{"formula": "CuIn3Ga3Ge2", "sg": "P-62m", "xc": "DFT (r2SCAN)", "absorption cross section per particle volume (C_abs/V) for a small sphere immersed in water, 400 to 700 nm [μm²/μm³]": 5.3, "absorption cross section per particle volume (C_abs/V) for a small sphere immersed in water, 700 to 1350 nm [μm²/μm³]": 1.5}
{"formula": "Pd2Sr3", "sg": "P4/mbm, no. 127", "xc": "DFT (r2SCAN)", "atomic volume [Å³/atom]": 30}
{"formula": "RbNaMgO2", "sg": "C2/c", "xc": "DFT (r2SCAN)", "ΔHf [eV per atom]": -1.9}
{"formula": "Ba2AgAu4Ge3", "sg": "P-4m2", "xc": "DFT (r2SCAN)", "5p-projected electron count per Ba site in the occupied bands": 6.0, "normalized first moment of the occupied Ba 5p projected density of states about EF [eV]": -13.49, "4d-projected electron count per Ag site in the occupied bands": 9.9, "normalized first moment of the occupied Ag 4d projected density of states about EF [eV]": -4.71, "5d-projected electron count per Au site in the occupied bands": 9.7, "normalized first moment of the occupied Au 5d projected density of states about EF [eV]": -4.77}
{"formula": "NbTiTe4", "sg": "P2/m, no. 10", "xc": "r²SCAN+rVV10", "absorption cross section per particle volume (C_abs/V) for a small sphere immersed in water, 400 to 700 nm [μm²/μm³]": 14, "absorption cross section per particle volume (C_abs/V) for a small sphere immersed in water, 700 to 1350 nm [μm²/μm³]": 8.3}
{"formula": "Cu2Ir3Mg3B", "sg": "P-62m, no. 189", "xc": "DFT (r2SCAN)", "mean imaginary part of the interband dielectric function from 800 to 2500 nm": 36}
{"formula": "CoFe3Mo2", "sg": "P63/mmc, no. 194", "xc": "DFT (r2SCAN)", "net magnetization [Bohr magnetons per atom]": 1.6}
{"formula": "NiTm2BaO5", "sg": "Pnma, no. 62", "xc": "r²SCAN+U", "shear modulus of elasticity [GPa]": 80.3, "Young's modulus of elasticity [GPa]": 204, "Poisson's ratio (μ)": 0.27, "density [g/cc]": 8.63, "inverse volume compressibility [GPa]": 149, "universal anisotropy factor AU": 0.44}